DFT results

## Au$_2$Ga$_2$TeS$_3$(110) surface (C2)
DFT-r2SCAN results
remark: perhaps lowered by a distortion
surface energy: 0.24 J/m²

## TlSc$_4$Se$_3$ (R$\bar{3}$m)
DFT-r2SCAN results
theoretical density: 5.99 g/cm^3
energy relative to the most stable decomposition products: 27 meV per atom
cohesive energy: 4.66 eV/atom
total DOS at the Fermi energy: 0.60 per eV per atom

## La$_{10}$MgGa$_9$O$_{30}$ (P$\bar{1}$)
DFT-r2SCAN results
magnetic moment per atom: 0.00 μB/atom

## Ca2Hf7O16 (R-3)
DFT-HSE06 results
calculated E$_g$^dir: 6.01 eV
calculated E$_{gap}$ with SO coupling: 5.98 eV